| compound | symmetry | system | functional | net magnetic moment μ [Bohr magnetons per atom] |
|---|---|---|---|---|
| rhombohedral VCrO3 | R3, No. 146 | in the TiVO3 lattice | GGA-PBE | 0.49 |